Simulation summary

1. PbZr3O4F6 (space group Fm-3m), holes: r2SCAN+SOC Seebeck coefficient at 600 K (doping 1e+18 per cm³) 563 μV/K, Seebeck coefficient at 600 K (doping 1e+19 per cm³) 366 μV/K, Seebeck coefficient at 600 K (doping 1e+20 per cm³) 177 μV/K, Seebeck coefficient at 600 K (doping 1e+21 per cm³) 54 μV/K
2. ordered Mg0.75Hg0.25S (space group Pmn21), p-type carriers: r2SCAN+SOC Seebeck coefficient at 600 K (doping 1e+18 per cm³) 746 μV/K, Seebeck coefficient at 600 K (doping 1e+19 per cm³) 548 μV/K, Seebeck coefficient at 600 K (doping 1e+20 per cm³) 352 μV/K, Seebeck coefficient at 600 K (doping 1e+21 per cm³) 170 μV/K
3. K2Mg(H2P2O7)2·2H2O (space group P-1), p-type carriers: r2SCAN+SOC (remark: The holes are so heavy that they may hop rather than move in bands, which the calculation assumes) Seebeck coefficient at 600 K (doping 1e+18 per cm³) 809 μV/K, Seebeck coefficient at 600 K (doping 1e+19 per cm³) 611 μV/K, Seebeck coefficient at 600 K (doping 1e+20 per cm³) 412 μV/K, Seebeck coefficient at 600 K (doping 1e+21 per cm³) 210 μV/K
4. BaGaAsO (space group P63mc), conduction electrons: HSE06+SOC Seebeck coefficient at 600 K (doping 1e+18 per cm³) -455 μV/K, Seebeck coefficient at 600 K (doping 1e+19 per cm³) -259 μV/K, Seebeck coefficient at 600 K (doping 1e+20 per cm³) -80 μV/K
5. Ag2Ga2GeO6 (space group C2/m), conduction electrons: r2SCAN+SOC Seebeck coefficient at 600 K (doping 1e+18 per cm³) -471 μV/K, Seebeck coefficient at 600 K (doping 1e+19 per cm³) -277 μV/K, Seebeck coefficient at 600 K (doping 1e+20 per cm³) -109 μV/K
6. hexagonal trisodium bismuthide (space group P63/mmc), conduction electrons: HSE06+SOC Seebeck coefficient at 600 K (doping 1e+18 per cm³) -53 μV/K, Seebeck coefficient at 600 K (doping 1e+19 per cm³) -86 μV/K, Seebeck coefficient at 600 K (doping 1e+20 per cm³) -41 μV/K
7. SrBi6O4(PO4)4 (space group P-1), electrons: HSE06+SOC Seebeck coefficient at 600 K (doping 1e+18 per cm³) -726 μV/K, Seebeck coefficient at 600 K (doping 1e+19 per cm³) -527 μV/K, Seebeck coefficient at 600 K (doping 1e+20 per cm³) -329 μV/K, Seebeck coefficient at 600 K (doping 1e+21 per cm³) -127 μV/K
8. TaMoN (space group P4/nmm), conduction electrons: HSE06+SOC Seebeck coefficient at 600 K (doping 1e+18 per cm³) 5 μV/K, Seebeck coefficient at 600 K (doping 1e+19 per cm³) 5 μV/K, Seebeck coefficient at 600 K (doping 1e+20 per cm³) 6 μV/K, Seebeck coefficient at 600 K (doping 1e+21 per cm³) 10 μV/K
9. K2Pt (space group Fm-3m), p-type carriers: HSE06+SOC (remark: The holes are so heavy that they may hop rather than move in bands, which the calculation assumes) Seebeck coefficient at 600 K (doping 1e+18 per cm³) 900 μV/K, Seebeck coefficient at 600 K (doping 1e+19 per cm³) 702 μV/K, Seebeck coefficient at 600 K (doping 1e+20 per cm³) 504 μV/K, Seebeck coefficient at 600 K (doping 1e+21 per cm³) 307 μV/K
10. Zr2Pd2AlBi (space group I-42d), p-type carriers: HSE06+SOC Seebeck coefficient at 600 K (doping 1e+18 per cm³) 580 μV/K, Seebeck coefficient at 600 K (doping 1e+19 per cm³) 524 μV/K, Seebeck coefficient at 600 K (doping 1e+20 per cm³) 330 μV/K, Seebeck coefficient at 600 K (doping 1e+21 per cm³) 151 μV/K
11. La2BiO5 (space group P21/c), conduction electrons: HSE06+SOC Seebeck coefficient at 600 K (doping 1e+18 per cm³) -7 μV/K, Seebeck coefficient at 600 K (doping 1e+19 per cm³) -25 μV/K, Seebeck coefficient at 600 K (doping 1e+20 per cm³) -139 μV/K, Seebeck coefficient at 600 K (doping 1e+21 per cm³) -63 μV/K
12. γ-germanium(II) selenide, conduction electrons: HSE06+SOC Seebeck coefficient at 600 K (doping 1e+18 per cm³) -131 μV/K, Seebeck coefficient at 600 K (doping 1e+19 per cm³) -238 μV/K, Seebeck coefficient at 600 K (doping 1e+20 per cm³) -215 μV/K, Seebeck coefficient at 600 K (doping 1e+21 per cm³) -83 μV/K
13. ZnGeN2 (space group I-42d), holes: r2SCAN+SOC Seebeck coefficient at 600 K (doping 1e+18 per cm³) 699 μV/K, Seebeck coefficient at 600 K (doping 1e+19 per cm³) 502 μV/K, Seebeck coefficient at 600 K (doping 1e+20 per cm³) 314 μV/K, Seebeck coefficient at 600 K (doping 1e+21 per cm³) 157 μV/K
14. CsAlO2 (space group Fd-3m), holes: r2SCAN+SOC Seebeck coefficient at 600 K (doping 1e+18 per cm³) 811 μV/K, Seebeck coefficient at 600 K (doping 1e+19 per cm³) 612 μV/K, Seebeck coefficient at 600 K (doping 1e+20 per cm³) 414 μV/K, Seebeck coefficient at 600 K (doping 1e+21 per cm³) 215 μV/K
15. TaRhSi (space group Pnma), holes: r2SCAN+SOC (remark: The undoped crystal's own electrons and holes change the coefficient by 10 μV/K or more up to 10²¹ per cm³ at 300 K, up to 10²¹ at 600 K and up to 10²¹ at 900 K, and the second set's often at heavier doping and lower temperature too. Those values hang on the overlap, and on giving electrons and holes the same relaxation time. HSE06 gives these bands no gap) Seebeck coefficient at 600 K (doping 1e+18 per cm³) 8 μV/K, Seebeck coefficient at 600 K (doping 1e+19 per cm³) 8 μV/K, Seebeck coefficient at 600 K (doping 1e+20 per cm³) 9 μV/K, Seebeck coefficient at 600 K (doping 1e+21 per cm³) 14 μV/K
16. monoclinic potassium chlorostannate, conduction electrons: r2SCAN+SOC Seebeck coefficient at 600 K (doping 1e+18 per cm³) -539 μV/K, Seebeck coefficient at 600 K (doping 1e+19 per cm³) -342 μV/K, Seebeck coefficient at 600 K (doping 1e+20 per cm³) -162 μV/K, Seebeck coefficient at 600 K (doping 1e+21 per cm³) -37 μV/K
17. aluminium arsenite (AlAsO3) (space group R-3), conduction electrons: HSE06+SOC Seebeck coefficient at 600 K (doping 1e+18 per cm³) -751 μV/K, Seebeck coefficient at 600 K (doping 1e+19 per cm³) -552 μV/K, Seebeck coefficient at 600 K (doping 1e+20 per cm³) -354 μV/K, Seebeck coefficient at 600 K (doping 1e+21 per cm³) -158 μV/K
18. ordered ZrSe0.5S1.5 (space group Pmn21), p-type carriers: r2SCAN+SOC (remark: The undoped crystal's own electrons and holes change the coefficient by 10 μV/K or more up to 10¹⁸ per cm³ at 900 K, and the second set's often at heavier doping and lower temperature too. Those values hang on the gap, and on giving electrons and holes the same relaxation time. r2SCAN usually makes a gap too narrow. HSE06 gives these bands a gap of 1.45 eV) Seebeck coefficient at 600 K (doping 1e+18 per cm³) 643 μV/K, Seebeck coefficient at 600 K (doping 1e+19 per cm³) 445 μV/K, Seebeck coefficient at 600 K (doping 1e+20 per cm³) 256 μV/K, Seebeck coefficient at 600 K (doping 1e+21 per cm³) 92 μV/K
19. Li2Sb (space group P-62c), conduction electrons: HSE06+SOC Seebeck coefficient at 600 K (doping 1e+18 per cm³) 9 μV/K, Seebeck coefficient at 600 K (doping 1e+19 per cm³) 9 μV/K, Seebeck coefficient at 600 K (doping 1e+20 per cm³) 11 μV/K, Seebeck coefficient at 600 K (doping 1e+21 per cm³) 10 μV/K
20. Sr3LaP3 (space group P213), p-type carriers: r2SCAN+SOC Seebeck coefficient at 600 K (doping 1e+18 per cm³) 576 μV/K, Seebeck coefficient at 600 K (doping 1e+19 per cm³) 380 μV/K, Seebeck coefficient at 600 K (doping 1e+20 per cm³) 196 μV/K, Seebeck coefficient at 600 K (doping 1e+21 per cm³) 52 μV/K
21. beta-MgCl2 (space group P-3m1), electrons: HSE06+SOC Seebeck coefficient at 600 K (doping 1e+18 per cm³) -457 μV/K, Seebeck coefficient at 600 K (doping 1e+19 per cm³) -263 μV/K, Seebeck coefficient at 600 K (doping 1e+20 per cm³) -99 μV/K
22. strontium dioxide (SrO2) (space group C2/c), conduction electrons: r2SCAN+SOC Seebeck coefficient at 600 K (doping 1e+18 per cm³) -744 μV/K, Seebeck coefficient at 600 K (doping 1e+19 per cm³) -547 μV/K, Seebeck coefficient at 600 K (doping 1e+20 per cm³) -356 μV/K, Seebeck coefficient at 600 K (doping 1e+21 per cm³) -192 μV/K
23. Ba3ZnSb2O9 (space group P63/mmc), p-type carriers: r2SCAN+SOC Seebeck coefficient at 600 K (doping 1e+18 per cm³) 791 μV/K, Seebeck coefficient at 600 K (doping 1e+19 per cm³) 593 μV/K, Seebeck coefficient at 600 K (doping 1e+20 per cm³) 395 μV/K, Seebeck coefficient at 600 K (doping 1e+21 per cm³) 200 μV/K
24. ordered Mg0.2Hg0.4Cd0.4Te (space group I-4m2), p-type carriers: HSE06+SOC Seebeck coefficient at 600 K (doping 1e+18 per cm³) 556 μV/K, Seebeck coefficient at 600 K (doping 1e+19 per cm³) 360 μV/K, Seebeck coefficient at 600 K (doping 1e+20 per cm³) 177 μV/K, Seebeck coefficient at 600 K (doping 1e+21 per cm³) 52 μV/K